Simulation summary

| Crystal | Symmetry | Case | Method | Remark | Pair association energy (negative favors association) [eV] |
|---|---|---|---|---|---|
| Ag5CdY3Sr6 | Cmmm | closely spaced dopants | CHGNet 0.3.0 (machine-learned potential) | doubtful: it relaxed to a cell whose proportions differ from the given one's by over 8% | 0.018 |
| Al6GaZn5Hf4 | Fmmm | middle dopant–dopant configuration | SOGGA | doubtful: it includes the strain energy of another functional's geometry | 0.002 |
| Bi3Sb3O3AsS5 | Cmm2 | middle dopant–dopant configuration | r²SCAN+D4 | doubtful | 1.198 |
| Nb2Li6PO6 | P1 | distant dopant pair | r²SCAN | doubtful: the reference from which the result counts may be unsound | -0.019 |
| In2Ta2CO7 | P1 | far pair | HSE06 | doubtful: the reference from which the result counts may be unsound | -0.818 |
| Bi2CN17 | P1 | distant dopant pair | HSE06+D3(BJ) | doubtful: it includes the strain energy of another functional's geometry | -0.012 |
| Ag4Hg2Ge2PS7 | Cm | far pair | PBEsol | - | 0.004 |
| Cr7Ge | P4/mmm | middle dopant–dopant configuration | MS-PBEl | doubtful: the reference from which the result counts may be unsound | 2.481 |
| Ga4B4P5TeSb2 | P1 | far pair | LDA | doubtful: it includes the strain energy of another functional's geometry | 0.087 |
| Cu3Li12Se2Br13 | Cm | distant dopant pair | TM | doubtful: it includes the strain energy of another functional's geometry | 1.994 |
| Ga2In5CdAs6Sb2 | P1 | closely spaced dopants | r²SCAN-L | doubtful: it includes the strain energy of another functional's geometry | 0.061 |
| TaMo7Ga4C4 | Aem2 | far pair | HSE12s | doubtful: it includes the strain energy of another functional's geometry | 0.015 |
| Bi8In7Hf | C2 | distant dopant pair | PBEsol | doubtful | -0.082 |
| Ba2Pd4SbS7 | P1 | far pair | r²SCAN+D3(BJ)-ATM | doubtful: the reference from which the result counts may be unsound | -1.121 |
| Mg3Ti5BiO15 | P1 | middle pair | PET-OMat-S (machine-learned potential) | doubtful: the cell, or its vacuum, may be too small for this result | -0.061 |
| Sr6Au9Ag3Al10Cd2 | P1 | middle pair | HISS | doubtful: it includes the strain energy of another functional's geometry | 0.119 |